First-principles data

- 4H-carborundum, V_Si–O_i pair, 4H polytype, charge +1, spin 1/2, on the hexagonal site of Si, about Cs symmetry, nucleus: C with 4 Si at 1.88 to 1.89 Å, 2.89 Å from the atom with the most spin: r2SCAN on HSE06 geometries (remark: a lower, rearranged state exists) spin density integrated over the atom's Voronoi cell 0.041 electrons
- surface reaction CH2C(N)N_ads → CH2CN_ads + N_ads on NiSi(111), Ni/Si termination: r2SCAN+rVV10//rev-vdW-DF2 (remark: the same calculation in rev-vdW-DF2 missed its lab check) energy barrier for the surface reaction from the adsorbed initial state 1.47 eV
- hydroxylated m-ZrO2(-111) with 4.5 × 10¹⁴ bridging OH/cm², reaction [C4H9S]* + HfCl4 → Cl* + [C4H9S]HfCl3 at a full inhibitor layer of butanethiol (bound by BuSH + OH* → C4H9S* + H2O; 3.0 per nm²), less one molecule per cell,, cell footprint 1.33 nm²: HSE06-D3(BJ)//r2SCAN+rVV10 (remark: not checked against measurements; from a constrained structure, not a true saddle; the products lie above the transition state; the top may be a constrained point on the way into the layer) apparent barrier (transition state vs. separated reactants) -1.50 eV
- amorphous InGaZnO4 of low density (5.53 g/cm³), In atom (bonded to 5 O; to 6 O without the defect; 2.61 Å from the defect) at an O vacancy (charge 0; the missing O was bonded to 2 In, 1 Ga and 1 Zn; nearest metals Zn at 1.5 Å, Ga at 1.6 Å, In at 2.3 Å, In at 2.6 Å and Zn at 3.8 Å): HSE06 on r2SCAN geometries (remark: such values missed their lab check, which had only other elements; a learned potential made the glass) quadrupole coupling constant C_Q of ¹¹⁵In -211 MHz
- elementary step CH3CH2OH* + * → CH3CHOH* + H* on Ru(0001): harmonic transition-state theory on RPBE//rev-vdW-DF2 log10 of the rate constant of the forward reaction in s⁻¹ at 200 °C 4.8, log10 of the rate constant of the forward reaction in s⁻¹ at 300 °C 6.1, log10 of the rate constant of the forward reaction in s⁻¹ at 400 °C 7.0, 300 °C reverse rate constant per site at unit coverages, log10(k/s⁻¹) 6.9, base-10 logarithm of the reactive sticking coefficient at 300 °C -10.3
- wurtzite Al0.75Sc0.25N alloyed with Gd at 12.5% of the cation sites, cell and ions relaxed to zero stress, single Al30Sc12Gd6N48 SQS cell: DFT-LDA (remark: the same calculation in r2SCAN+rVV10 missed its lab check) ion-clamped dielectric constant perpendicular to c 5.66, ion-clamped dielectric constant parallel to c 5.92
- elemental silicon, point defect Zn_Si, charge 0, spin 1, about C3v symmetry, nucleus: Si with 4 Si at 2.35 to 2.37 Å, 3.84 Å from the atom with the most spin, mean of 6 alike: HSE06 hybrid DFT (remark: the ground state is unsure; sensitive to the k-mesh; the isotropic part lacks core polarization) isotropic hyperfine constant a(²⁹Si) -1.53 MHz, anisotropic ²⁹Si hyperfine constant b (A∥ = a + 2b) -2.28 MHz
- Y,Ta-codoped polar orthorhombic ZrO2 (Pca2₁) with 6.25% Y and 6.25% Ta on the cation sites, (001) thin film under -2% epitaxial strain, equal biaxial, one Zr28Y2Ta2O64 SQS supercell, single-domain, Cartesian 1 along the longest lattice vector of the polar cell, 3 along +P with fluorite as the zero of polarization: r2SCAN+rVV10 (remark: not checked against measurements) elastic modulus C44 89 GPa, elastic modulus C55 99 GPa, elastic modulus C66 143 GPa
- a-InZnO (In:Zn = 1:5), O atom (bonded to 4 Zn at 1.98 to 2.06 Å), defect-free, melt-quenched sample 1: r2SCAN with semicore states (remark: such values missed their lab check; a learned potential made the glass) ¹⁷O QCC (C_Q) -2.35 MHz
- free-standing (110) slab of tetragonal (P42/nmc) HfO2 with 6 cation layers, indexing cell 3.6 Å × 3.6 Å × 5.2 Å, HF uptake of 1 per 26 Å² per side: r2SCAN+rVV10 (remark: not checked against measurements; it may have no barrier to the lower form; only metastable) surface energy σ (mean of both faces, relative to the crystal and free HF at 0 K) 0.7 J/m², E_rel w.r.t. monoclinic P21/c bulk and HF(g) at 0 K 315.2 meV per cation, energy relative to the most stable structure found for this film 201 meV per cation
- Pca2_1 Hf0.5Zr0.5O2:(Al,Sc) with 6.25% Al and 6.25% Sc on the cation sublattice and 3.12% charge-compensating V_O on the O sublattice, zero external stress, single Hf14Zr14Al2Sc2O62 SQS cell, concerted ferroelectric switching by O migration across the cation layers via Pbcm: r2SCAN+rVV10 (remark: a more distorted form of the stress-free polar phase is lower) transition-state volume per cation 32.33 Å³, calculated band gap E_g (at the transition state) 3.6 eV
- SiO2 on Si(110) (model 2), Si dangling bond (backed by three Si, a centre of the Pb family) near the interface, 1.2 Å into the Si from interface 1: HSE06 hybrid DFT (remark: one site in one model; shallow levels aren't counted) equilibrium trap charge state with E_F at E_v of Si 1 e, defect charge state with the Fermi level at the Si conduction band edge -1 e
- Ru(EtCp)2 adsorbed on β-Si3N4(0001) with 6.0 OH and 6.0 NH per nm², not dissociated, surface concentration 0.67E14 cm-2: RPBE-D3//r2SCAN+rVV10 (remark: not checked against measurements; the surface is metastable, as it has a lower form) E_slab+ads − E_slab − E_ads,free -0.77 eV
- bare Cu(111), etch step XeF2(g) → F (on 3 Cu) + XeF (on 2 Cu) (XeF2 breaking its Xe-F bond), 0.88 nm² cell: r2SCAN+rVV10 (remark: not checked against measurements) E(product) − E(separated reactants) -2.24 eV
- interstitial H in amorphous In-Ga-Zn oxide (In:Ga:Zn = 1:3:6), charge -1, as a hydroxyl whose O is bonded to Ga at 1.90 Å, Zn at 2.08 Å, Zn at 2.18 Å, with the next O 1.69 Å from H: r2SCAN meta-GGA (remark: a learned potential made the glass; this method's wavenumbers just missed their lab check) harmonic ν(O-H) 2969 cm^-1, length of the O–H bond 1.005 Å, Bader charge of H 0.63 e
- P impurity in the Σ19 (116)[1-10] symmetric tilt boundary of bcc molybdenum, Mo-site substitution, solute areal density 3.27 nm⁻²: r2SCAN meta-GGA smallest distance between an phosphorus atom and any molybdenum atom 2.47 Å, q_Bader(P solute) -1.18 e, GB expansion along the plane normal, referenced to the clean GB -0.30 Å